RPBE on r2SCAN geometries gives the recoil ejection of Br from the surface of Br-modified a-HfO2 (O → 2 Br, 0.8 per nm²), initially bare (momentum imparted along the outward normal to Br lying 0.40 Å below the uppermost atom and held to the surface by 2 Br-Hf bonds, 1.19 nm² surface cell at 0 K) (remark: not checked against measurements; a learned potential made the glass) a ΔE for removal of neutral Br to infinity (all atoms frozen) of 4.61 eV.